Computed values

| Compound | Symmetry | Functional | Remark | Result | experimental value |
|---|---|---|---|---|---|
| BiNiO3 | P-1 | r2SCAN+U | without scattering by spins | κ$_{L}$ along a at room temperature (BTE, r2SCAN+U) 3.51 W/mK; b-axis lattice thermal conductivity κ$_{l}$ at room temperature from Boltzmann transport theory at the r²SCAN+U level 2.98 W/mK; c-axis lattice thermal conductivity at room temperature from the Boltzmann transport equation with r2SCAN+U 3.04 W/mK; maximum directional κ$_{L}$ at room temperature from the r2SCAN+U phonon Boltzmann transport equation 3.86 W/mK; directionally averaged isotopically pure lattice thermal conductivity κ$_{lat}$ at room temperature from the Boltzmann transport equation with r²SCAN+U 3.19 W/mK | - |
| iron orthosilicate | Pnma | r2SCAN+U | without scattering by spins | κ$_{L}$ along a at room temperature (BTE, r2SCAN+U) 2.23 W/mK; directionally averaged isotopically pure lattice thermal conductivity κ$_{lat}$ at room temperature from the Boltzmann transport equation with r²SCAN+U 4.07 W/mK | thermal conductivity = 3.16 W/(m K) (fayalite) |
| Mg$_{15}$CoO$_{16}$ | P4/mmm | r2SCAN+U | without scattering by spins | κ$_{L}$ along a at room temperature (BTE, r2SCAN+U) 35.20 W/mK; b-axis lattice thermal conductivity κ$_{l}$ at room temperature from Boltzmann transport theory at the r²SCAN+U level 35.20 W/mK; c-axis lattice thermal conductivity at room temperature from the Boltzmann transport equation with r2SCAN+U 33.20 W/mK; maximum directional κ$_{L}$ at room temperature from the r2SCAN+U phonon Boltzmann transport equation 35.20 W/mK; directionally averaged isotopically pure lattice thermal conductivity κ$_{lat}$ at room temperature from the Boltzmann transport equation with r²SCAN+U 36.44 W/mK | - |
| barium cuprate | Cmcm | r2SCAN+U | without scattering by spins | κ$_{L}$ along a at room temperature (BTE, r2SCAN+U) 4.12 W/mK; b-axis lattice thermal conductivity κ$_{l}$ at room temperature from Boltzmann transport theory at the r²SCAN+U level 4.81 W/mK; c-axis lattice thermal conductivity at room temperature from the Boltzmann transport equation with r2SCAN+U 7.93 W/mK; maximum directional κ$_{L}$ at room temperature from the r2SCAN+U phonon Boltzmann transport equation 7.93 W/mK; directionally averaged isotopically pure lattice thermal conductivity κ$_{lat}$ at room temperature from the Boltzmann transport equation with r²SCAN+U 5.64 W/mK | - |
| KCoMn2O6 | C2/m | r2SCAN+U | without scattering by spins | κ$_{L}$ along a at room temperature (BTE, r2SCAN+U) 33.11 W/mK; b-axis lattice thermal conductivity κ$_{l}$ at room temperature from Boltzmann transport theory at the r²SCAN+U level 31.09 W/mK; c-axis lattice thermal conductivity at room temperature from the Boltzmann transport equation with r2SCAN+U 4.03 W/mK; maximum directional κ$_{L}$ at room temperature from the r2SCAN+U phonon Boltzmann transport equation 33.11 W/mK; directionally averaged isotopically pure lattice thermal conductivity κ$_{lat}$ at room temperature from the Boltzmann transport equation with r²SCAN+U 22.03 W/mK | - |
| ZrWO4 | I41/amd | r2SCAN+U | without scattering by spins | κ$_{L}$ along a at room temperature (BTE, r2SCAN+U) 14.37 W/mK; b-axis lattice thermal conductivity κ$_{l}$ at room temperature from Boltzmann transport theory at the r²SCAN+U level 14.37 W/mK; c-axis lattice thermal conductivity at room temperature from the Boltzmann transport equation with r2SCAN+U 14.70 W/mK; maximum directional κ$_{L}$ at room temperature from the r2SCAN+U phonon Boltzmann transport equation 14.70 W/mK; directionally averaged isotopically pure lattice thermal conductivity κ$_{lat}$ at room temperature from the Boltzmann transport equation with r²SCAN+U 14.55 W/mK | - |
| Mg$_{2}$FeGaAl$_{2}$O$_{8}$ | P222$_{1}$ | r2SCAN+U | without scattering by spins | κ$_{L}$ along a at room temperature (BTE, r2SCAN+U) 18.07 W/mK; b-axis lattice thermal conductivity κ$_{l}$ at room temperature from Boltzmann transport theory at the r²SCAN+U level 20.25 W/mK; c-axis lattice thermal conductivity at room temperature from the Boltzmann transport equation with r2SCAN+U 21.41 W/mK; maximum directional κ$_{L}$ at room temperature from the r2SCAN+U phonon Boltzmann transport equation 21.41 W/mK; directionally averaged isotopically pure lattice thermal conductivity κ$_{lat}$ at room temperature from the Boltzmann transport equation with r²SCAN+U 20.14 W/mK | - |